Computed values

Calculations on the Zn_{Al}–V_{Al} center in α-Al2O3 (charge -2, spin 1, about C1 symmetry, nucleus: O with 3 Al at 1.82 to 2.01 Å and 1 Zn at 2.15 Å, 4.92 Å from the atom with the most spin) with r²SCAN on HSE06 geometries yield a ¹⁷O nuclear quadrupole coupling e²Qq/h of 2.34 MHz and a net unpaired spin inside the atomic Voronoi polyhedron of 0.126 electrons.
With r²SCAN on HSE06 geometries, we obtain for the La_{Hf}–Nb_{Hf} center in monoclinic HfO2 (P21/c) (charge +1, spin 1/2, about C1 symmetry, nucleus: O with 2 Hf at 2.04 to 2.09 Å, 1 O at 2.09 Å and 1 La at 2.35 Å, 2.09 Å from the atom with the most spin) a ¹⁷O nuclear quadrupole coupling e²Qq/h of -7.00 MHz and a net unpaired spin inside the atomic Voronoi polyhedron of 0.444 electrons.
Calculations on the F_{O}–Sc_{Zr} center in monoclinic ZrO2 (P21/c) (charge +1, spin 1/2, on the O site with 3 Zr at a mean 2.09 Å, about C1 symmetry, nucleus: O with 3 Zr at 2.05 to 2.17 Å, 2.74 Å from the atom with the most spin) with r²SCAN on HSE06 geometries yield a ¹⁷O nuclear quadrupole coupling e²Qq/h of 0.94 MHz and a net unpaired spin inside the atomic Voronoi polyhedron of 0.061 electrons.
Calculations on the La_{Hf}–La_{Hf} center in zircon-type HfSiO4 (charge -1, spin 1/2, about C2h symmetry, nucleus: O with 1 Si at 1.61 Å, 1 Hf at 2.16 Å and 1 La at 2.27 Å, 4.18 Å from the atom with the most spin, mean of 2 alike) with r²SCAN on HSE06 geometries (remark: the sign means little, as η is near 1) yield a ¹⁷O nuclear quadrupole coupling e²Qq/h of -2.38 MHz.
With r²SCAN on HSE06 geometries, we obtain for the Ge_{Si}–Sn_{Si} center in low quartz (SiO2) (charge -1, spin 1/2, about C1 symmetry, nucleus: O with 1 Ge at 1.71 Å and 1 Sn at 2.08 Å, 2.08 Å from the atom with the most spin) (remark: a lower, rearranged state exists; the sign means little, as η is near 1) a ¹⁷O nuclear quadrupole coupling e²Qq/h of 5.63 MHz.
Calculations on W on Hf's site next to a vacancy of O in HfZrO4 (Pc) (polar orthorhombic phase, Hf and Zr in alternate (001) planes, charge +3, spin 1/2, on the O site with 2 Hf and 2 Zr at a mean 2.19 Å, about C1 symmetry, nucleus: O with 1 W at 1.98 Å and 2 Zr at 2.08 to 2.21 Å, 1.98 Å from the atom with the most spin) with r²SCAN on HSE06 geometries (remark: the sign means little, as η is near 1) yield a ¹⁷O nuclear quadrupole coupling e²Qq/h of 2.58 MHz.
With PBEsol on HSE06 geometries, we obtain for the Si_{Ge}–V_{Ge} center in rutile GeO2 (P42/mnm) (charge -2, spin 1, about C1 symmetry, nucleus: O with 1 Si at 1.80 Å and 1 Ge at 1.93 Å, 4.16 Å from the atom with the most spin) (remark: the sign means little, as η is near 1) a ¹⁷O nuclear quadrupole coupling e²Qq/h of -8.14 MHz.
With r²SCAN on HSE06 geometries, we obtain for the Hf_{La}–V_{La} center in hexagonal La2O3 (charge +1, spin 1/2, about C1 symmetry, nucleus: O with 4 La at 2.41 to 2.68 Å, 3.61 Å from the atom with the most spin) (remark: a lower, rearranged state exists) a ¹⁷O nuclear quadrupole coupling e²Qq/h of -1.52 MHz and a net unpaired spin inside the atomic Voronoi polyhedron of 0.026 electrons.